Calculated properties

* fcc Cu(110) on orthorhombic LaYO3(001): r²SCAN+rVV10 (remark: this method failed a lab check: work of separation) ideal work of separation 1.67 J m-2
* Fm-3m Li2S(110) on F-43m CuBr(110): r²SCAN+rVV10 with HSE06 band edges band offset VBM(Li2S) − VBM(CuBr) -1.14 eV, band offset CBM(Li2S) − CBM(CuBr) 0.999 eV